compound, case, method, remark, result
interstitial O2 molecule in amorphous In-Ga-Zn oxide (In:Ga:Zn = 1:2:1), "site beside a cavity, triplet O2 when q = 0, no metal–O bond at either end, n-type limit with E_F at the CBM, vs. O2 gas", HISS, "a learned potential made the glass; not checked against measurements, and a related check on crystals missed; without dispersion; one site in one model", energy of formation for charge state 0 0.57 eV; energy of formation for charge state -1 -0.59 eV; energy of formation for charge state -2 -1.27 eV
c-C(CHCH)CHCHCHCH/Rh(211), -, optB88-vdW//rev-vdW-DF2, the same calculation in rev-vdW-DF2 missed its lab check, formation energy with CH4(g) and H2(g) as reference states 5.78 eV
CH3CH(CH3)C(CH3)CH3 on the (10-11) surface of ruthenium, -, rev-vdW-DF2, this method missed its lab check, formation energy with CH4(g) and H2(g) as reference states 2.97 eV
Ti(CH3)2Cp adsorbed on Si/Ti-terminated C54-TiSi2(131) (axes a < b < c), -, r2SCAN+rVV10//rev-vdW-DF2, the same calculation in rev-vdW-DF2 missed its lab check, "formation energy with Ti(s), CH4(g) and H2(g) as reference states 3.99 eV"
N on O's site in amorphous In-Ga-Zn oxide (In:Ga:Zn = 1:4:1), "at an O site originally bonded to Ga at 1.80 Å, Ga at 1.81 Å, Ga at 2.03 Å, Fermi level at the conduction band minimum, against ½N2 and ½O2", HISS, "a learned potential made the glass; not checked against measurements, and a related check on crystals missed; one site in one model", energy of formation for charge state -1 3.94 eV
substitutional F at the O site in amorphous InGaZnO4 quenched at 270 K/ps, "O site with d(O–Ga) = 1.89 Å and d(O–Zn) = 2.04, 2.04, 2.10 Å in the defect-free cell, ε_F at CBM, μ = ½E(F2) and ½E(O2)", HSE06 (relaxed in HSE06), a learned potential made the glass; not checked against measurements; one site in one model; may include the glass's own relaxation, energy of formation for charge state +1 -1.12 eV
CH3N(CH)CH2 on the (110) surface of molybdenum, -, r2SCAN+rVV10//rev-vdW-DF2, the same calculation in rev-vdW-DF2 missed its lab check, "formation energy taking CH4(g), NH3(g) and H2(g) as reference states 2.19 eV"
O-vacancy defect near the interface of an amorphous Al2O3 film on amorphous In3GaZn2O8, "0.4 Å deep in a-Al2O3 from interface 1, bonded to 3 Al, for E_F at the valence band edge of a-In3GaZn2O8 and O2 molecules as the reservoir", HISS, one site in one model; not converged with the cell's size; a lower structure may be missing; not checked against measurements, formation energy for a defect charge of +2 -2.57 eV
interstitial C near the interface of SiO2 on 4H-SiC(1-100), "1.1 Å into the amorphous SiO2 from interface 1, bonded to 1 C + 1 O at charge +2, bonded to 1 O + 2 Si at charge -2, Fermi level at the VBM of 4H-SiC, against graphite", HSE, one site in one model; not checked against measurements, formation energy for a defect charge of +1 2.50 eV; formation energy for a defect charge of 0 3.94 eV
"MoBr(ads) on Si-terminated MoSi2(112), tetragonal phase", -, r2SCAN+rVV10//rev-vdW-DF2, the same calculation in rev-vdW-DF2 missed its lab check, "formation energy with Mo(s), HBr(g) and H2(g) as reference states -1.74 eV"
Ni(CO)3 on Si-terminated NiSi2(111), -, optB88-vdW//rev-vdW-DF2, the same calculation in rev-vdW-DF2 missed its lab check, "formation energy relative to Ni(s), CH4(g), H2O(g) and H2(g) 4.81 eV"
CCHCHCHCHO on the (111) surface of nickel, -, RPBE//rev-vdW-DF2, the same calculation in rev-vdW-DF2 missed its lab check, "formation energy taking CH4(g), H2O(g) and H2(g) as reference states 7.81 eV"